Ta2W3 intermetallic (space group #123), (101) face, 12.5 Å film / GGA-PBEsol / work function Φ: 3.90 eV
Bi2SbTe (space group #166), (11-20) face, 11.5 Å film / DFT-LDA (remark: doubtful) / work function Φ: 4.56 eV
yttrium gold copper silicide (YAuCuSi2), slab cut parallel to the (100) plane, about 10 Å thick, with Cd for the outermost Au / HSE / work function Φ: 4.39 eV
Gd2AgZn intermetallic (space group #123), (110) face, 10.1 Å film / SOGGA / work function Φ: 3.17 eV
VMo2CrN4 (space group P-6m2), (11-20) surface, 5.5 Å film / DFT-LDA / work function Φ: 4.61 eV
VCr2Mn (space group F-43m), (110) surface, 10.0 Å film / rMS-RPBEl (remark: doubtful: the run may have ended in a false, metastable or unconverged electronic or spin state) / work function Φ: 4.48 eV
BaSrPtGe (space group R3m), (11-20) surface, 4.4 Å film / GGA-PBEsol / work function Φ: 2.82 eV
zirconium gallium nitride (Zr10Ga6N) (space group #162), (11-20) face, 8.1 Å film / r²SCAN / work function Φ: 4.32 eV
Au2In3 intermetallic, slab cut parallel to the (0001) plane, about 13 Å thick, with Sn for the outermost In / GGA-PBEsol / work function Φ: 4.03 eV
Ba3Ga2 intermetallic (space group #15), (110) face, 6.1 Å film / r²SCAN / work function Φ: 2.20 eV
AuAg3In intermetallic (space group #160), (11-20) face, 5.9 Å film / r²SCAN / work function Φ: 4.26 eV
MgZnBi intermetallic, two-dimensional crystal / WC / work function Φ: 3.85 eV
HfAu2Zn intermetallic (space group #225), (110) face, 4.6 Å film / HSE / work function Φ: 4.33 eV
MgZr2 intermetallic, slab cut parallel to the (10-11) plane, about 14 Å thick / WC / work function Φ: 3.30 eV
PtAg3 intermetallic (space group #221), (311) face, 7.3 Å film / r²SCAN / work function Φ: 4.58 eV
Co5CuAl6 intermetallic (space group #65), (010) face, 6.1 Å film / GGA-PBEsol / work function Φ: 4.83 eV